Ca2 Ga3 In1 Ir2 in Cm, no. 8
functional: r2SCAN
indium electric field gradient (Vzz): 9.62 ×10²¹ V/m²
asymmetry parameter of the electric field gradient at In: 0.47
abs(CQ) for In: 180 MHz
highest zero-field quadrupole resonance frequency of the In nuclei: 29.4 MHz

Ag5 Mg4 in P63/mcm, no. 193
functional: r2SCAN
computed VBM–CBM gap: 0.00 eV

Br1 N2 Ra2 in C2/c, no. 15
functional: r2SCAN+rVV10
formation energy per atom: -1.21 eV/atom

Ce1 O10 Pa4 in I4/mmm, no. 139
functional: r2SCAN
D(EF): 0.63 per eV per atom